| formula | space group | system | method | remark | result |
|---|---|---|---|---|---|
| Ni$_2$PdIrSi$_2$Ge$_2$ | Pm | -0.75% biaxial strain in the (001) plane | DFT-LDA | - | computed VBM–CBM gap 0.00 eV |
| Zn$_2$Ta | Fd$\bar{3}$m | -1% uniaxial strain along [111] | PET-OMat-S (machine-learned potential) | - | E$_{strained}$ − E$_{unstrained}$ 0.989 meV atom⁻¹; uniaxial normal stress (compression negative) -2.149 GPa |
| Cu2GeO2 | C2/c | - | DFT (PBE) | without LO-TO splitting | top zone-centre optical mode 564 cm^-1 |
| SnGeN2 | Ima2 | +1% biaxial strain in the (001) plane | DFT (PBEsol) | - | unit-cell parameter a 5.688 Å; b 7.775 Å; c-axis lattice parameter 5.075 Å; D$_{calc}$ 6.491 g/cc; average distance from each atom to its closest neighbor 1.965 Å; shortest Sn–X distance (X in the first shell) 2.255 Å |
| Mg2Pd3O8 | P63mc | - | HSE06 hybrid DFT | - | computed E$_g$ (direct) 2.514 eV |
| Ga$_4$AsBi$_3$ | Amm2 | - | SevenNet-l3i5 (machine-learned potential) | - | Voigt–Reuss–Hill shear modulus 13.15 GPa; E$_{VRH}$ 34.92 GPa |
| ordered Mg$_{0.5}$Zn$_{0.5}$O | P3m1 | -3% biaxial strain in the (10-10) plane, other dimensions held | r2SCAN meta-GGA | - | lowest optical phonon frequency at Γ (imaginary shown as negative) 89.39 cm^-1; average high-frequency dielectric constant 3.659; direction-averaged n(0) 1.913 |
| ZnPd$_3$O$_4$ | Pm$\bar{3}$n | - | SevenNet-0 (machine-learned potential) | - | cell volume per atom 12.0 Å³ per atom |
| fluorite-type CuAl$_2$ | Fm$\bar{3}$m | - | DFT (PBE) | without LO-TO splitting | top zone-centre optical mode 272 cm^-1 |
| ordered Ge$_{0.25}$Si$_{0.75}$ | R3m | - | PET-OMAD-S (machine-learned potential) | - | lowest optical phonon frequency at Γ (imaginary shown as negative) 84.78 cm^-1 |
| WMoSe4 | - | sheet | PET-OMat-S (machine-learned potential) | without LO-TO splitting | top zone-centre optical mode 332 cm^-1 |
| Zn$_4$CuEu | Cmmm | - | PBE+U | - | E$_f$ -0.12 eV per atom |